DFT (PBEsol) run on potassium zinc phosphide K4ZnP2 (space group R-3m), biaxial ε_∥ = +3%, (0001) plane finished: strain energy per atom = 7.163 meV atom⁻¹, avg. in-plane stress (+ = tension) = 1.086 GPa
GFN1-xTB (tight binding) run on CaF2-type CoSi2, biaxially strained by +1.5% in the (001) plane, cell otherwise fixed finished: strain energy per atom = 6.951 meV atom⁻¹, avg. in-plane stress (+ = tension) = 4.996 GPa
rigid-ion Morse (force field) run on Sn3SiO8 (space group R-3), biaxially strained by +1% in the (0001) plane, cell otherwise fixed finished: strain energy per atom = 3.954 meV atom⁻¹, avg. in-plane stress (+ = tension) = 6.000 GPa
DFT (PBEsol) run on cubic SrF2 (space group Fm-3m), biaxially strained by +2.4% in the (110) plane, cell otherwise fixed (remark: doubtful) finished: strain energy per atom = 7.776 meV atom⁻¹
DFT (PBEsol) run on clinocervantite (SbO2), under uniaxial strain of -3% in the [100] direction finished: strain energy per atom = 8.537 meV atom⁻¹, uniaxial stress σ (positive in tension) = -7.201 GPa
MACE-MPA-0 (machine-learned potential) run on hafnium zirconium tantalum nitride Hf6ZrTaN8 (space group Fmm2), biaxial ε_∥ = +2%, (100) plane finished: strain energy per atom = 15.08 meV atom⁻¹, avg. in-plane stress (+ = tension) = 10.03 GPa
PET-OMat-S (machine-learned potential) run on Heusler TiFe2Sn (space group Fm-3m), biaxial ε_∥ = -1.6%, (001) plane finished: strain energy per atom = 7.671 meV atom⁻¹, avg. in-plane stress (+ = tension) = -5.656 GPa
PET-OMat-S (machine-learned potential) run on TiGeSi (space group F222), under uniaxial strain of +3% in the [001] direction finished: strain energy per atom = 11.25 meV atom⁻¹, uniaxial stress σ (positive in tension) = 7.530 GPa
PBE+D3(BJ) run on BiSbSeTe2 (space group P2_1/m), under uniaxial strain of -2.4% in the [100] direction finished: strain energy per atom = 3.077 meV atom⁻¹, uniaxial stress σ (positive in tension) = -1.315 GPa
rigid-ion Morse (force field) run on Mg4Zn3O7 (space group R-3m), +2.4% biaxial strain in the (0001) plane, other dimensions held finished: strain energy per atom = 13.41 meV atom⁻¹, avg. in-plane stress (+ = tension) = 9.056 GPa
DFT (PBEsol) run on Co2GeSi (space group P2_1), biaxially strained by -2.4% in the (100) plane, cell otherwise fixed finished: strain energy per atom = 21.88 meV atom⁻¹, avg. in-plane stress (+ = tension) = -13.71 GPa
r2SCAN meta-GGA run on YSc4N5 (space group I4/m), -2% biaxial strain in the (110) plane finished: strain energy per atom = 14.24 meV atom⁻¹, avg. in-plane stress (+ = tension) = -9.807 GPa
MACE-MPA-0 (machine-learned potential) run on Cd4HgS2Te3 (space group Cm), biaxial ε_∥ = +2%, (100) plane finished: strain energy per atom = 4.687 meV atom⁻¹, avg. in-plane stress (+ = tension) = 1.159 GPa
PET-OMat-S (machine-learned potential) run on n = 3 Ruddlesden–Popper Sr4Ti3O10, under uniaxial strain of -1.6% in the [100] direction finished: strain energy per atom = 2.594 meV atom⁻¹, uniaxial stress σ (positive in tension) = -4.049 GPa
PET-MAD-S 1.6 (machine-learned potential) run on Hf2Ti2CN3 (space group Cm), biaxial ε_∥ = +1.6%, (001) plane finished: strain energy per atom = 8.757 meV atom⁻¹, avg. in-plane stress (+ = tension) = 7.800 GPa
DFT (PBEsol) run on monoclinic ZrO2, uniaxially strained by +2.4% along [100], zero transverse strain finished: strain energy per atom = 6.011 meV atom⁻¹, uniaxial stress σ (positive in tension) = 7.420 GPa
MACE-MPA-0 (machine-learned potential) run on zirconium molybdenum cobalt silicide ZrMoCoSi2 (space group I-4m2), biaxial ε_∥ = +0.5%, (001) plane finished: strain energy per atom = 0.439 meV atom⁻¹, avg. in-plane stress (+ = tension) = 0.915 GPa
non-SCC DFTB (tight binding) run on alpha-cristobalite SiO2 (space group P4_12_12), uniaxially strained by +2% along [110], zero transverse strain finished: strain energy per atom = 1.114 meV atom⁻¹, uniaxial stress σ (positive in tension) = 1.330 GPa
MACE-MPA-0 (machine-learned potential) run on PtNiGeSi (space group Pmc2_1), [001]–[100] shear strain: +2.25% finished: strain energy per atom = 1.779 meV atom⁻¹, shear component of the stress tensor = 1.745 GPa
DFT (PBEsol) run on ZrSiC2 (space group P6_3mc), biaxial ε_∥ = +1%, (0001) plane finished: strain energy per atom = 2.556 meV atom⁻¹, avg. in-plane stress (+ = tension) = 3.124 GPa
EAM (force field) run on AgCuAl intermetallic (space group P3m1), [1-100]–[11-20] shear strain: +6.75% finished: strain energy per atom = 9.173 meV atom⁻¹, shear component of the stress tensor = 2.745 GPa
DFT (PBE) run on gallium aluminum nitride GaAlN2 (space group P3m1), biaxial ε_∥ = +3%, (0001) plane finished: strain energy per atom = 24.62 meV atom⁻¹, avg. in-plane stress (+ = tension) = 11.28 GPa
MACE-MPA-0 (machine-learned potential) run on bismuth zirconium tungsten oxide Bi2ZrWO8 (space group C2), biaxial ε_∥ = -1.2%, (010) plane finished: strain energy per atom = 3.058 meV atom⁻¹, avg. in-plane stress (+ = tension) = -2.957 GPa
Buckingham (force field) run on titanium oxide TiO2 (space group Fd-3m), under uniaxial strain of -1.6% in the [001] direction finished: strain energy per atom = 0.301 meV atom⁻¹, uniaxial stress σ (positive in tension) = -0.230 GPa